Computed values

crystal; system; theory; remark; adsorption-induced vacuum level shift ΔE_vac (relative to the surface without adsorbate) [eV]
a-SiO2 (4.1 OH/nm²); "adsorbed product of the step O-H* + O-Ru(EtCp)* → (O)2Ru* + EtCpH (earlier: Ru(EtCp)(dmpd) binds at O-H and loses dmpd as Hdmpd; dmpd = 2,4-dimethylpentadienyl), adsorbed at a surface density of 0.69 × 10¹⁴ per cm²"; r2SCAN on r2SCAN+rVV10 geometries; "one small patch, and a learned potential made the glass; the surface is metastable, as it has a lower form; the product may have lower forms"; -0.09
hydroxylated α-Al2O3(1-102), with 4.1 terminal OH and 4.1 bridging OH per nm²; reacted HCl (split into Cl (on Al) and H (on O)), coverage 0.82 per nm²; r2SCAN on r2SCAN+rVV10 geometries; other products may be lower; 0.13
bare m-HfO2(-111) surface; reacted benzotriazole (split into C6H4N3 (on Hf) and H (on O)), adsorbed at a surface density of 0.76 × 10¹⁴ per cm²; r2SCAN on r2SCAN+rVV10 geometries; other products may be lower; -0.33
Ge(100)-(2×1) with two H atoms per dimer, one at each end; reacted O2 (inserted into a surface Ge-Ge bond), adsorbed at a surface density of 0.78 × 10¹⁴ per cm²; r2SCAN on r2SCAN+rVV10 geometries; other products may be lower; 0.25
bare, unpassivated (101) surface of the anatase polymorph of TiO2; intact adsorbed ClF3, adsorbed at a surface density of 0.86 × 10¹⁴ per cm²; r2SCAN on r2SCAN+rVV10 geometries; at best metastable, as a reacted form is lower; 0.31